DFT results

DFT-r2SCAN gives Ti2Mn2CoIrSi2 in P-4m2 an average QTAIM charge of Ti of 1.38 e, an average QTAIM charge of Mn of -0.13 e, an average QTAIM charge of Co of -0.78 e, an average QTAIM charge of Ir of -1.81 e and an average QTAIM charge of Si of 0.04 e.